Calculated properties

PBE0-D3(BJ)/SMD//B3LYP-D4 with no outer waters gives the aqueous conversion of [Fe(C2H6O2)(H2O)4]³⁺ (octahedral, sextet, ligand bound by 2 alcohol OH, protonated at coordinated alcohol O ×2) to [Fe(C2H6O2)(H2O)6]³⁺ (pentagonal bipyramidal, sextet, ligand bound by 1 alcohol OH, protonated at alcohol O and coordinated alcohol O) (balanced by liquid water; ligand, in any protonation state: ethylene glycol) (remark: not checked against measurements) a standard Gibbs free energy change at 25 °C of 33.7 kJ/mol.

ωB97M-V/SMD//B3LYP-D4 with no outer waters predicts that the aqueous conversion of [Ce(OH)(H2O)7]³⁺ (dodecahedral, singlet) to [Ce(OH)(H2O)6]³⁺ (pentagonal bipyramidal, singlet) (balanced by liquid water) (remark: not checked against measurements) has a standard Gibbs free energy change at 25 °C of 13.5 kJ/mol.